DFT results

| formula | case | theory | remark | result |
|---|---|---|---|---|
| methylated amorphous SiO₂ with 2.8 × 10¹⁴ Si-CH₃/cm² and 1.4 × 10¹⁴ OH/cm² (SiOCH model) | reaction O-[C5H10F3Si]* + Ru(EtCp)2 → O-Ru(EtCp)* + [C5H10F3Si]EtCp (Ru(EtCp)2 = bis(ethylcyclopentadienyl)ruthenium) at a full inhibitor layer of (dimethylamino)dimethyl(3,3,3-trifluoropropyl)silane (bound by SiMe2(C2H4CF3)(NMe2) + H* → SiC5H10F3* + C2H7N; 0.7 per nm²), supercell area of 1.45 nm² | r2SCAN+rVV10 | not checked against measurements; a higher saddle may lie on the way; from a constrained structure, not a true saddle; one patch of a glass that a learned potential made; the slab may have a lower form | energy of the transition state with respect to the separated reactants 2.71 eV; barrier height measured from the adsorbed state 3.42 eV |
| amorphous Al2O3 with 7.2 OH per nm² | reaction [C3H7O]* + MoO2Cl2 → Cl* + [C3H7O]MoO2Cl at a full inhibitor layer of isopropanol (bound by iPrOH + OH* → C3H7O* + H2O; 3.6 per nm²), less one molecule per cell,, 1.11 nm² cell | optB88-vdW//r2SCAN+rVV10 | not checked against measurements; an unconfirmed saddle; one patch of a glass that a learned potential made; the slab has a lower form | energy of the transition state with respect to the separated reactants -0.42 eV; barrier height measured from the adsorbed state 0.83 eV |
| bare Ru(0001) slab | reaction RuCpEt(CO)2 → C9H9O2Ru* + H* (by C-H scission; RuCpEt(CO)2 = dicarbonyl(cyclopentadienyl)(ethyl)ruthenium) at a full inhibitor layer of acetylacetone (enol) (bound by Hacac → C5H7O2* + ½ H2; 2.5 per nm²), supercell area of 1.57 nm² | optB88-vdW//r2SCAN+rVV10 | not checked against measurements; the inhibitors move aside, over an unknown barrier | energy of the transition state with respect to the separated reactants 0.35 eV; barrier height measured from the adsorbed state 1.29 eV; ΔE‡ shift of the TS level by the inhibitor (inhibited − uninhibited, best site on each) 2.58 eV; ΔEr for forming the adsorbed products from the non-interacting reactants -0.15 eV |
| a-Si₃N₄ with 4.3 NH₂/nm² and 4.3 NH/nm² | reaction N-H* + Mo(NtBu)2(NMe2)2 → N-Mo(NtBu)2(NMe2)* + HNMe2 (Mo(NtBu)2(NMe2)2 = bis(tert-butylimido)bis(dimethylamido)molybdenum) at a full inhibitor layer of acetylacetone (enol) (bound by Hacac + NH2* → C5H7O2* + NH3; 3.4 per nm²), supercell area of 1.16 nm² | r2SCAN+rVV10 | not checked against measurements; from a constrained structure, not a true saddle; its edge-sharing tetrahedra may be unusually reactive; one patch of a glass that a learned potential made; the slab has a lower form | energy of the transition state with respect to the separated reactants 6.43 eV; ΔE‡ shift of the TS level by the inhibitor (inhibited − uninhibited, best site on each) 6.85 eV |
| bare W(110) slab | reaction HfCl4 → HfCl3* + Cl* at a full inhibitor layer of methanesulfonic acid (bound by MeSO3H → CH3SO3* + ½ H2; 6.1 per nm²), supercell area of 1.48 nm² | r2SCAN+rVV10 | not checked against measurements; an inhibitor lifts off the surface, over an unknown barrier; from a constrained structure, not a true saddle; includes a rearrangement of the surface; the inhibitors move aside, over an unknown barrier | energy of the transition state with respect to the separated reactants -0.50 eV; barrier height measured from the adsorbed state 0.60 eV; ΔE‡ shift of the TS level by the inhibitor (inhibited − uninhibited, best site on each) 2.52 eV |